First-principles data

CaMg2Au4 (Immm)
functional: DFT (r2SCAN)
nearest-neighbour bond length d(Mg–Au): 2.71 Å
nearest-neighbour spacing d(Au–Au): 2.74 Å
nearest-neighbour bond length d(Ca–Au): 3.11 Å

scandium sulfide (Sc<sub>2</sub>S<sub>3</sub>) (R-3c, no. 167)
functional: DFT (r2SCAN)
nearest-neighbour bond length d(Sc–S): 2.55 Å

Tl2SrV3F12 (C2/m)
functional: r²SCAN+U
nearest-neighbour bond length d(V–F): 1.88 Å
nearest-neighbour bond length d(Tl–F): 2.50 Å
nearest-neighbour bond length d(Sr–F): 2.51 Å

nickel platinum fluoride (NiPt<sub>2</sub>F<sub>11</sub>) (Ibam, no. 72)
functional: r²SCAN+U+rVV10
nearest-neighbour bond length d(Pt–F): 1.83 Å
nearest-neighbour bond length d(Ni–F): 2.03 Å

Mg<sub>2</sub>Ga intermetallic (Pnma, no. 62)
functional: DFT (r2SCAN)
nearest-neighbour bond length d(Mg–Ga): 2.70 Å

Pd<sub>4</sub>CuIn intermetallic (C2/m, no. 12)
functional: DFT (r2SCAN)
nearest-neighbour bond length d(Pd–Cu): 2.71 Å
nearest-neighbour spacing d(Pd–Pd): 2.73 Å
nearest-neighbour bond length d(Pd–In): 2.75 Å

potassium praseodymium thulium telluride (K<sub>3</sub>Pr<sub>2</sub>TmTe<sub>6</sub>) (C2/m, no. 12)
functional: r²SCAN+rVV10
nearest-neighbour bond length d(Tm–Te): 3.07 Å
nearest-neighbour bond length d(Pr–Te): 3.20 Å
nearest-neighbour bond length d(K–Te): 3.46 Å

FePd<sub>8</sub>Al<sub>2</sub> intermetallic (C2/m, no. 12)
functional: DFT (r2SCAN)
nearest-neighbour bond length d(Pd–Al): 2.49 Å
nearest-neighbour bond length d(Fe–Pd): 2.54 Å

NaCu3F8 (P-1)
functional: DFT (r2SCAN)
nearest-neighbour bond length d(Cu–F): 1.89 Å
nearest-neighbour bond length d(Na–F): 2.22 Å

Tl2Cu2NiF6 (C2/m)
functional: r²SCAN+U
nearest-neighbour bond length d(Cu–F): 1.89 Å
nearest-neighbour bond length d(Ni–F): 2.01 Å
nearest-neighbour bond length d(Tl–F): 2.74 Å

Ba3Fe10SnO20 (C2/m)
functional: r²SCAN+U
nearest-neighbour bond length d(Fe–O): 1.84 Å
nearest-neighbour bond length d(Sn–O): 2.02 Å
nearest-neighbour bond length d(Ba–O): 2.59 Å

C<sub>11</sub>H<sub>19</sub>N<sub>3</sub>O<sub>3</sub> (P1, no. 1)
functional: r²SCAN+rVV10
nearest-neighbour bond length d(H–N): 1.02 Å
nearest-neighbour bond length d(C–H): 1.08 Å
nearest-neighbour bond length d(C–O): 1.21 Å
nearest-neighbour bond length d(C–N): 1.33 Å

scandium ruthenium arsenide (ScRu<sub>6</sub>As<sub>4</sub>) (P-6m2, no. 187)
functional: DFT (r2SCAN)
nearest-neighbour bond length d(Ru–As): 2.38 Å
nearest-neighbour bond length d(Sc–As): 2.97 Å

sodium barium chromium fluoride (NaBaCrF<sub>6</sub>) (P312, no. 149)
functional: r²SCAN+U
nearest-neighbour bond length d(Cr–F): 1.92 Å
nearest-neighbour bond length d(Na–F): 2.25 Å
nearest-neighbour bond length d(Ba–F): 2.61 Å

calcium cobalt oxide (Ca<sub>2</sub>CoO<sub>4</sub>) (Immm, no. 71)
functional: r²SCAN+U
nearest-neighbour bond length d(Co–O): 1.84 Å
nearest-neighbour bond length d(Ca–O): 2.28 Å

Nb12IrSn3 (Pmmm)
functional: DFT (r2SCAN)
nearest-neighbour spacing d(Nb–Nb): 2.46 Å
nearest-neighbour bond length d(Nb–Ir): 2.87 Å
nearest-neighbour bond length d(Nb–Sn): 2.91 Å

Ba3PdAs2 (Pnma)
functional: r²SCAN+rVV10
nearest-neighbour bond length d(Pd–As): 2.73 Å
nearest-neighbour bond length d(Ba–Pd): 3.15 Å
nearest-neighbour bond length d(Ba–As): 3.24 Å

rubidium gallium aluminum sulfide (Rb<sub>2</sub>GaAlS<sub>4</sub>) (Fddd, no. 70)
functional: r²SCAN+rVV10
nearest-neighbour bond length d(Al–S): 2.25 Å
nearest-neighbour bond length d(Ga–S): 2.28 Å
nearest-neighbour bond length d(Rb–S): 3.50 Å

Ba5Pd2Ag (I4/mcm)
functional: DFT (r2SCAN)
nearest-neighbour spacing d(Pd–Pd): 2.91 Å
nearest-neighbour bond length d(Ba–Pd): 3.35 Å
nearest-neighbour bond length d(Ba–Ag): 3.70 Å

Fe<sub>2</sub>(PO<sub>4</sub>)<sub>3</sub> (R-3c, no. 167)
functional: r²SCAN+U
nearest-neighbour bond length d(P–O): 1.52 Å
nearest-neighbour bond length d(Fe–O): 1.98 Å

Rb4Dy3NpS8 (R-3m)
functional: r²SCAN+rVV10
nearest-neighbour bond length d(Dy–S): 2.76 Å
nearest-neighbour bond length d(Np–S): 2.81 Å
nearest-neighbour bond length d(Rb–S): 3.27 Å

cesium strontium copper chloride (Cs<sub>2</sub>SrCu<sub>2</sub>Cl<sub>6</sub>) (C2/m, no. 12)
functional: r²SCAN+rVV10
nearest-neighbour bond length d(Cu–Cl): 2.22 Å
nearest-neighbour bond length d(Sr–Cl): 2.83 Å
nearest-neighbour bond length d(Cs–Cl): 3.49 Å

Ca<sub>3</sub>Mg<sub>2</sub>Al intermetallic (Cmmm, no. 65)
functional: DFT (r2SCAN)
nearest-neighbour bond length d(Ca–Al): 3.22 Å
nearest-neighbour bond length d(Ca–Mg): 3.31 Å

Zr2Pd4Al3 (C2/m)
functional: DFT (r2SCAN)
nearest-neighbour bond length d(Pd–Al): 2.51 Å
nearest-neighbour bond length d(Zr–Pd): 2.70 Å

calcium tin vanadium oxide (Ca<sub>2</sub>SnVO<sub>6</sub>) (P2<sub>1</sub>/c, no. 14)
functional: r²SCAN+U
nearest-neighbour bond length d(V–O): 1.89 Å
nearest-neighbour bond length d(Sn–O): 2.04 Å
nearest-neighbour bond length d(Ca–O): 2.31 Å

rubidium silver neptunium oxide (Rb<sub>4</sub>AgNp<sub>3</sub>O<sub>12</sub>) (Im-3m, no. 229)
functional: DFT (r2SCAN)
nearest-neighbour bond length d(Np–O): 1.87 Å
nearest-neighbour bond length d(Ag–O): 2.46 Å
nearest-neighbour bond length d(Rb–O): 3.06 Å

Ni<sub>5</sub>Zn intermetallic (Pmmn, no. 59)
functional: DFT (r2SCAN)
nearest-neighbour spacing d(Ni–Ni): 2.44 Å
nearest-neighbour bond length d(Ni–Zn): 2.48 Å

magnesium rhodium palladium boride (MgRh<sub>2</sub>PdB) (P4/mmm, no. 123)
functional: DFT (r2SCAN)
nearest-neighbour bond length d(Rh–B): 2.04 Å
nearest-neighbour bond length d(Pd–B): 2.06 Å
nearest-neighbour bond length d(Mg–Pd): 2.89 Å

rubidium thallium titanium iodide (Rb<sub>2</sub>TlTiI<sub>6</sub>) (P-1, no. 2)
functional: r²SCAN+U+rVV10
nearest-neighbour bond length d(Ti–I): 2.79 Å
nearest-neighbour bond length d(Tl–I): 3.36 Å
nearest-neighbour bond length d(Rb–I): 3.68 Å

Y<sub>3</sub>Ni<sub>2</sub>Cu<sub>9</sub> intermetallic (Immm, no. 71)
functional: DFT (r2SCAN)
nearest-neighbour spacing d(Cu–Cu): 2.40 Å
nearest-neighbour bond length d(Ni–Cu): 2.48 Å
nearest-neighbour bond length d(Y–Cu): 2.80 Å
nearest-neighbour bond length d(Y–Ni): 2.84 Å

rubidium neptunium oxide (Rb<sub>4</sub>NpO<sub>5</sub>) (I4, no. 79)
functional: r²SCAN+U
nearest-neighbour bond length d(Np–O): 2.00 Å
nearest-neighbour bond length d(Rb–O): 2.79 Å

hafnium osmium silicide (HfOsSi) (Ima2, no. 46)
functional: DFT (r2SCAN)
nearest-neighbour bond length d(Os–Si): 2.46 Å
nearest-neighbour bond length d(Hf–Si): 2.70 Å